DFT results

fluorinated wurtzite ZnO(10-10) with 11.9 F/nm², ligand transfer F* + CH3OH → OCH3* + HF, which hands OCH3 to a top Zn atom (originally bonded to 4 F and 1 O), A = 1.34 nm² per surface cell | transition-state theory on ωB97M-V//r²SCAN+rVV10 (remark: r2SCAN+rVV10 missed its lab check on barriers; a higher saddle may lie on the way; the products lie above the transition state; the surface is metastable, as it has a lower form) | log10 of the reaction rate per free site (s⁻¹) from the gas at 1 Torr and 250 °C 4.8 | log10 of the reaction rate per free site (s⁻¹) from the gas at 1 Torr and 350 °C 4.4 | log10 of the first-order rate constant in s⁻¹ for reaction of the adsorbed reactant at 150 °C 6.8 | log10 of the first-order rate constant in s⁻¹ for reaction of the adsorbed reactant at 250 °C 8.2 | log10 of the first-order rate constant in s⁻¹ for reaction of the adsorbed reactant at 350 °C 9.1
H-terminated Ge(110) except at the reaction site, reaction Si3H8(g) → Si3H7* + H* (dissociative adsorption) at two bonded surface atoms (bare Ge and bare Ge), lateral cell area of 1.36 nm² | transition-state theory on r²SCAN+rVV10 (remark: this method missed its lab check on barriers; a lower path may exist) | log10 of the reaction rate per free site in s⁻¹ from the gas at 1 Torr and 300 °C -2.8 | log10 of the reaction rate per free site in s⁻¹ from the gas at 1 Torr and 400 °C -2.3 | log10 of the reaction rate per free site in s⁻¹ from the gas at 1 Torr and 500 °C -2.0 | log₁₀ of the first-order rate constant for reaction from the adsorbed state, in s⁻¹, at 300 °C 5.0 | log₁₀ of the first-order rate constant for reaction from the adsorbed state, in s⁻¹, at 400 °C 6.1 | log₁₀ of the first-order rate constant for reaction from the adsorbed state, in s⁻¹, at 500 °C 6.8
hydroxylated monoclinic HfO2(-111), with 2.3 terminal OH and 2.3 bridging OH per nm², reaction O-H* + SiH3Me → O-SiH2Me* + H2 (first ligand exchange), lateral cell size 1.31 nm² | transition-state theory on RPBE//r²SCAN+rVV10 (remark: r2SCAN+rVV10 missed its lab check on barriers) | log10 of the reaction rate per free site (s⁻¹) from the gas phase at 1 Torr and 100 °C -12.7 | log10 of the reaction rate per free site (s⁻¹) from the gas phase at 1 Torr and 200 °C -9.7 | log10 of the reaction rate per free site (s⁻¹) from the gas phase at 1 Torr and 300 °C -7.7 | log10 of the reaction rate per free site (s⁻¹) from the gas phase at 1 Torr and 400 °C -6.2
α-cristobalite SiO2(101) with 4.9 single silanols per nm², reaction O-GeCl3* + NH3 → O-GeCl2(NH2)* + HCl (co-reactant's ligand exchange; following O-H* + GeCl4 → O-GeCl3* + HCl; the grafted Ge is bonded to one O of the surface), 1.63 nm² cell | transition-state theory on rev-vdW-DF2//r²SCAN+rVV10 (remark: r2SCAN+rVV10 missed its lab check on barriers; the products lie above the transition state) | log10 of the reaction rate per free site (s⁻¹) from the gas phase at 1 Torr and 100 °C 4.1 | log10 of the reaction rate per free site (s⁻¹) from the gas phase at 1 Torr and 200 °C 3.4 | log10 of the reaction rate per free site (s⁻¹) from the gas phase at 1 Torr and 300 °C 3.0 | log10 of the reaction rate per free site (s⁻¹) from the gas phase at 1 Torr and 400 °C 2.7 | log10 of the first-order rate constant in s⁻¹ for barrier crossing from the adsorbed state at 100 °C 5.8 | log10 of the first-order rate constant in s⁻¹ for barrier crossing from the adsorbed state at 200 °C 7.2
otherwise clean A-face GaAs(111) in the 2×2 reconstruction, reaction PH3(g) + CH3* → PH2* + CH4(g) (exchange with a surface group; the molecule's H atom bonds to the surface group's C atom, and the rest of the molecule stays on the surface) at a surface Ga atom, H on an adjacent As, 1.66 nm² surface cell | transition-state theory on r²SCAN+rVV10 (remark: not checked against measurements) | log10 of the reaction rate per free site in s⁻¹ from the gas at 1 Torr and 400 °C -1.7 | log10 of the reaction rate per free site in s⁻¹ from the gas at 1 Torr and 550 °C -1.0 | log10 of the reaction rate per free site in s⁻¹ from the gas at 1 Torr and 700 °C -0.5 | log₁₀ of the first-order rate constant for reaction from the adsorbed state, in s⁻¹, at 400 °C 3.9 | log₁₀ of the first-order rate constant for reaction from the adsorbed state, in s⁻¹, at 550 °C 5.3 | log₁₀ of the first-order rate constant for reaction from the adsorbed state, in s⁻¹, at 700 °C 6.3
clean (10-10) face of GaN, reaction NH3(g) → NH2* + H* (dissociative adsorption; NH2 goes to the B atom and H to the N atom) at two bonded surface atoms (bare B and bare N), lateral cell area of 1.32 nm² | transition-state theory on HSE06-D3(BJ)//r²SCAN+rVV10 (remark: r2SCAN+rVV10 missed its lab check on barriers; a higher saddle may lie on the way) | log10 of the reaction rate per free site in s⁻¹ from the gas at 1 Torr and 700 °C 2.1 | log10 of the reaction rate per free site in s⁻¹ from the gas at 1 Torr and 900 °C 2.2 | log10 of the reaction rate per free site in s⁻¹ from the gas at 1 Torr and 1100 °C 2.3
(100) surface of LiF, ligand transfer F* + SiI4 → I* + SiFI3, which hands I to a top Li atom (originally bonded to 5 F), A = 1.18 nm² per surface cell | transition-state theory on RPBE//r²SCAN+rVV10 (remark: r2SCAN+rVV10 missed its lab check on barriers) | log10 of the reaction rate per free site (s⁻¹) from the gas at 1 Torr and 150 °C -17.2 | log10 of the reaction rate per free site (s⁻¹) from the gas at 1 Torr and 250 °C -13.9 | log10 of the reaction rate per free site (s⁻¹) from the gas at 1 Torr and 350 °C -11.6
AlN(10-10), with one NH2 on each top Al and one H on each top N, reaction N-AlH2(NEtMe2)* + NH3 → N-AlH(NH2)(NEtMe2)* + H2 (co-reactant's ligand exchange; following N-H* + AlH3(NEtMe2) → N-AlH2(NEtMe2)* + H2; the grafted Al is bonded to one N and two NH2 of the surface), 0.93 nm² cell | transition-state theory on HSE06-D3(BJ)//r²SCAN+rVV10 (remark: r2SCAN+rVV10 missed its lab check on barriers; a ligand had already left the adsorbed group, unlike in the equation; the reference surface relaxed to a lower form; the starting fragment isn't quite the equation's) | log10 of the reaction rate per free site (s⁻¹) from the gas phase at 1 Torr and 100 °C -2.7 | log10 of the reaction rate per free site (s⁻¹) from the gas phase at 1 Torr and 200 °C -1.8 | log10 of the reaction rate per free site (s⁻¹) from the gas phase at 1 Torr and 300 °C -1.3 | log10 of the reaction rate per free site (s⁻¹) from the gas phase at 1 Torr and 400 °C -0.8 | log10 of the first-order rate constant in s⁻¹ for barrier crossing from the adsorbed state at 100 °C 4.0 | log10 of the first-order rate constant in s⁻¹ for barrier crossing from the adsorbed state at 200 °C 5.6
F/NH-terminated β-Si3N4(0001) (6.0 F/nm², 6.0 NH/nm²), etch step (*N)SiF3 + CH3F(g) → *N(CH3) + SiF4(g) (CH3F breaking the last Si-N back bond; once the site has reacted with 2 HF), 1.50 nm² slab model | transition-state theory on HSE06-D3(BJ)//r²SCAN+rVV10 (remark: r2SCAN+rVV10 missed its lab check on barriers) | log10 of the reaction rate per free site in s⁻¹ from the gas phase at 1 Torr and 25 °C -51.1 | log10 of the reaction rate per free site in s⁻¹ from the gas phase at 1 Torr and 250 °C -28.6 | log10 of the reaction rate per free site in s⁻¹ from the gas phase at 1 Torr and 600 °C -16.4 | base-10 logarithm of the first-order rate constant in s⁻¹ for reaction of the adsorbed reactant at 25 °C -46.1 | base-10 logarithm of the first-order rate constant in s⁻¹ for reaction of the adsorbed reactant at 250 °C -21.7 | base-10 logarithm of the first-order rate constant in s⁻¹ for reaction of the adsorbed reactant at 600 °C -8.6
Si(001)-(2×1):Cl, reaction P(SiH3)3(g) + Cl* → P(SiH3)2* + SiH3Cl(g) (exchange with a surface group; the two bonds swap partners) at a surface Si atom, lateral cell size 2.36 nm² | transition-state theory on rev-vdW-DF2//r²SCAN+rVV10 (remark: not checked against measurements) | log10 of the reaction rate per free site (s⁻¹) from the gas phase at 1 Torr and 400 °C -8.3 | log10 of the reaction rate per free site (s⁻¹) from the gas phase at 1 Torr and 600 °C -6.7 | log10 of the reaction rate per free site (s⁻¹) from the gas phase at 1 Torr and 800 °C -5.6 | log10 of the reaction rate per free site (s⁻¹) from the gas phase at 1 Torr and 1000 °C -4.8 | log10 of the first-order rate constant in s⁻¹ for barrier crossing from the adsorbed state at 400 °C 0.4 | log10 of the first-order rate constant in s⁻¹ for barrier crossing from the adsorbed state at 600 °C 2.5
clean β2(2×4) reconstruction of InAs(001), reaction Zn(CH3)2(g) → ZnCH3* + CH3* (dissociative adsorption; ZnCH3 goes to the As atom and CH3 to the In atom) at a threefold atom at the trench's edge and the dimer atom that it bears (bare In and bare As), lateral cell area of 2.96 nm² | transition-state theory on RPBE//r²SCAN+rVV10 (remark: r2SCAN+rVV10 missed its lab check on barriers) | log10 of the reaction rate per free site in s⁻¹ from the gas at 1 Torr and 400 °C -2.1 | log10 of the reaction rate per free site in s⁻¹ from the gas at 1 Torr and 550 °C -1.3 | log10 of the reaction rate per free site in s⁻¹ from the gas at 1 Torr and 700 °C -0.8
bare InP(110), etch step Cl2(g) → Cl (on 1 In and 1 P) + Cl (on 1 In), with the surface's In-P parted (Cl2 breaking its Cl-Cl bond), 1.47 nm² cell | transition-state theory on HSE06-D3(BJ)//r²SCAN+rVV10 (remark: not checked against measurements) | log10 of the reaction rate per free site (s⁻¹) from the gas at 1 Torr and 600 °C 4.4 | log10 of the first-order rate constant in s⁻¹ for reaction of the adsorbed reactant at 25 °C 9.7 | log10 of the first-order rate constant in s⁻¹ for reaction of the adsorbed reactant at 250 °C 10.9 | log10 of the first-order rate constant in s⁻¹ for reaction of the adsorbed reactant at 600 °C 11.6